Simulation summary

C (Fd-3m), B on C's site next to Sn on C's site, in its lowest form at each charge by r2SCAN (remark: the pair may not be bound) → acceptor level (0/-) above Ev 2.02 eV, pressure coefficient of the energy separation from the VBM up to the (0/-1) level 5 meV/GPa, pressure coefficient of EC − ε(0/-1) 0 meV/GPa
amorphous gallium zinc oxide with an atomic Ga:Zn ratio of 5:1, O atom (bonded to 4 Ga; 2.62 Å from the defect) at an O vacancy holding one H (charge +1; as H on metal; the missing O was bonded to 3 Ga; nearest metals Ga at 1.8 Å, Ga at 1.8 Å, Ga at 2.0 Å, Zn at 2.9 Å and Ga at 3.0 Å) by r2SCAN (remark: such values missed their lab check; a learned potential made the glass; the sign means little, as η is near 1) → oxygen-17 quadrupolar coupling C_Q -2.33 MHz, asymmetry ηQ of the quadrupole coupling tensor 1
gaseous IrOBr3, name: tribromooxoiridium by binary-encounter-Bethe (BEB) theory on G0W0 levels//ωB97X-D3(BJ) (remark: not checked against measurements) → maximum total EI cross section 19.4 Å², electron impact energy at maximum σ_ion 68 eV
m-zirconia, Sc_Zr–F_O, charge 0, on the O site with 3 Zr at 2.05 to 2.16 Å by r2SCAN (remark: such values missed their lab check) → initial-state O 1s core-level binding energy shift relative to the pristine crystal for an atom 3.3 Å from the defect center 0.07 eV, initial-state O 1s core-level binding energy shift relative to the pristine crystal for an atom 3.5 Å from the defect center 0.04 eV, initial-state chemical shift of the O 1s binding energy with respect to the defect-free host, averaged over 2 atoms located 3.6 Å from the center of the defect 0.07 eV, initial-state O 1s core-level binding energy shift relative to the pristine crystal for an atom 3.7 Å from the defect center 0.05 eV, initial-state O 1s core-level binding energy shift relative to the pristine crystal for an atom 4.8 Å from the defect center 0.14 eV, initial-state O 1s core-level binding energy shift relative to the pristine crystal for an atom 5.1 Å from the defect center 0.18 eV
product complex of the gas-phase ligand exchange Rh(acac)(cod) + Al(CH3)2Cl → Rh(cod)Cl + Al(acac)(CH3)2, singlet; acac: acetylacetonate, cod: 1,5-cyclooctadiene by PW6B95-D3(BJ)//ωB97X-D3(BJ) (remark: not checked against measurements) → enthalpy relative to the separated reactants at 298 K -159.1 kJ mol⁻¹
WF6* + H* → WF5* + HF* step on Si-terminated WSi2(112) (tetragonal phase) at 7.2 nm⁻² H precoverage, 1.24 nm² cell by r²SCAN+rVV10//rev-vdW-DF2 (remark: the same calculation in rev-vdW-DF2 missed its lab check on clean surfaces' barriers; the layer rearranges into a higher form than its reference, and a lower one may exist; only an estimate, as no saddle converged) → activation energy relative to the separately adsorbed reactants 2.82 eV
TiAlN2 (I41/amd), V_N–He complex by r2SCAN (remark: not checked against measurements) → log10 of the vacancy concentration per host atom required to trap 50% of the He at 100 °C -20.3, log10 of the vacancy concentration per host atom required to trap 50% of the He at 400 °C -11.5, log10 of the vacancy concentration per host atom required to trap 50% of the He at 800 °C -7.4
perovskite CaTiO3 with 1 Zn for Ti and 2 Nb for Ti in 8 formula units, lowest arrangement found, stress-free, space group P1, pseudocubic axes a ≤ b ≤ c by LDA (remark: not checked against measurements; includes local shifts around the defects) → site-averaged Ti polar displacement δa 0.008 angstrom, average polar shift of Ti in the b direction 0.002 angstrom, mean Ti polar displacement along the c axis 0.037 angstrom
Ni2Al3 (P-3m1), freestanding [0001]-oriented nanowire, 0.84 nm in diameter,, 20 atoms per repeat, as Al12Ni8 by PBEsol on rescaled r²SCAN geometries → g(EF), electronic density of states per atom at the Fermi level 0.787 states/(eV atom)
gas-phase dissociative electron attachment e⁻ + LaH(tBu)2 → LaH(tBu) + tBu⁻ by PBE0-D3(BJ)//ωB97X-D3(BJ) (remark: not checked against measurements) → Eth (thermochemical, 0 K) 2.55 eV
titanium disilicide (Cmcm), Ga diffusion by exchange with a vacancy, on Si's site, paired with a vacancy of Si, axes a < c < b by r2SCAN (remark: not checked against measurements) → solute–vacancy binding enthalpy at 0 K (positive when the pair is bound) -0.07 eV
O/Ru(0001) at θ = 1/4 ML, hcp hollow sites, (2×2), band of the antisymmetric Ru-C stretch of CH bonded to two C and Ru (mixed with the skeletal bend at CH bonded to two C and Ru; 2 modes per cell) at the reacting site after the step RuCp2 → Ru(C5H5)* + C5H5*, 1.0 nm² cell by r²SCAN+rVV10 (remark: not checked against measurements; the product may have lower forms) → per-cell infrared absorption intensity for light polarized normal to the surface 0.2 km/mol